Calculated properties

- amorphous InGaZnO4, In atom (bonded to 5 O; 2.50 Å from the defect) at interstitial H (charge +1; as a hydroxyl; nearest metals In at 2.5 Å, Ga at 2.5 Å, Zn at 2.5 Å, In at 2.5 Å and In at 3.0 Å): r2SCAN meta-GGA (remark: not checked against measurements; a learned potential made the glass; without the cell's charged background, about 0.2 eV higher per unit of positive charge; with the core hole its sign may differ) In 1s XPS binding energy shift (initial-state approximation) referenced to the mean of all In sites in the defect-free film 0.51 eV, initial-state In 1s core-level binding energy shift relative to the same atom in the defect-free structure 0.58 eV
- methylated amorphous SiO2 as a model for SiOCH, with 2.8 Si–CH3 nm⁻² and 1.4 OH nm⁻², RuO4 adsorbed on a full inhibitor layer of butanoic acid (bound by nPrCOOH + OH* → C4H7O2* + H2O; 0.7 per nm²), surface cell area 1.45 nm², p = 10 Pa: transition-state theory on ωB97M-V//r2SCAN+rVV10 (remark: not checked against measurements; one patch of a glass that a learned potential made; the slab may have a lower form; with estimated vibrations) log10 θeq of the intact molecule at 250 °C, neglecting reactions -8.1
- Hf(NEtMe)4 adsorbed on Si(100)-(2×1), with one NH2 and one H on each dimer, and every NH2 on the same side of the row, adsorbed as the whole molecule, 0.42 per square nanometre: r2SCAN+rVV10 shortest Hf(adsorbate)-N(surface) bond length 2.58 Å, shortest donor-H-to-acceptor distance in N-H···N hydrogen bonds from the surface 2.07 Å, largest change in hafnium-nitrogen bond length on adsorption 0.064 Å, largest change in carbon-nitrogen bond length on adsorption 0.014 Å, largest change in carbon-hydrogen bond length on adsorption -0.011 Å
- Al(CH3)* on Ru(10-11), lateral cell area: 0.93 nm²: optB88-vdW//rev-vdW-DF2 (remark: not checked against measurements) mean reaction energy per adsorbate for forming the adlayer from Al(s), CH4(g) and H2(g), at 9.7 nm⁻² -1.24 eV, mean reaction energy per adsorbate for forming the adlayer from Al(s), CH4(g) and H2(g), at 10.8 nm⁻² -1.03 eV
- adsorbed W(CO)6 on a fluorinated monoclinic HfO2 (-111) surface carrying 18.3 F atoms per nm², adsorbed as the whole molecule, 0.76 per square nanometre: RPBE-D3//r2SCAN+rVV10 (remark: not checked against measurements; the surface is metastable, as it has a lower form; a bond of the surface opens) electronic adsorption energy ΔE_ads, exothermic negative -0.34 eV